Simulation summary

LaCuGe (P63/mmc) by DFT (r2SCAN) → shear modulus 49 GPa, Young's modulus 123 GPa
PaON (F-43m) by r²SCAN+rVV10 → shear modulus 111 GPa, Young's modulus 291 GPa
Li4Mg4Ge3 (P-3m1) by DFT (r2SCAN) → shear modulus 41.5 GPa, Young's modulus 97 GPa
MoCoP2 (P63/mmc) by DFT (r2SCAN) → shear modulus 129.2 GPa, Young's modulus 324 GPa